First-principles data

Crystal  Symmetry  System  Functional  Remark  Result
H loss from Mo(N(CH₃)₂)4* to give Mo(CH₃NCH₂)(N(CH₃)₂)3* and H* on Mo(110) in the presence of 9.1 C adatoms per nm²  -  1.75 nm² of surface per periodic cell  harmonic transition-state theory on rev-vdW-DF2  this method missed its lab check on clean surfaces' barriers; the surface itself rearranges; the layer rearranges into a lower form than its reference; it may split as it lands; the layer has a lower arrangement that the search missed; counts from the reactant's rearranged layer; may include a further rebuilding of the surface  log10 of the forward rate constant in s⁻¹ (200 °C) 5.3; log10 of the forward rate constant in s⁻¹ (300 °C) 6.6; log10 of the forward rate constant in s⁻¹ (400 °C) 7.5
CaGa4  I4/mmm  r2SCAN structure  HSE06 + Boltzmann transport with a constant mean free path  the same calculation in r2SCAN missed its lab check; so anisotropic that a polycrystal's value can lie far from the mean  ordinary weak-field Hall coefficient at 295 K (negative if electron-like) (field along a) 4.18 ×10⁻¹⁰ m³/C; ordinary weak-field Hall coefficient at 295 K (negative if electron-like) (field along c) 6.83 ×10⁻¹⁰ m³/C; ordinary weak-field Hall coefficient at 295 K (negative if electron-like) (averaged over directions) 5.06 ×10⁻¹⁰ m³/C
gas-phase reaction e + Te(NCO)₂ → NCO⁺ + Te(NCO) + 2e  -  -  ωB97M-V//ωB97X-D3(BJ)  not checked against measurements  thermochemical threshold energy at 0 K 14.12 eV
gas-phase dissociative ionization e⁻ + AlCl(OiPr) → Al(OiPr) + Cl⁺ + 2 e⁻  -  -  ωB97M-V//ωB97X-D3(BJ)  not checked against measurements  thermochemical threshold energy at 0 K 15.80 eV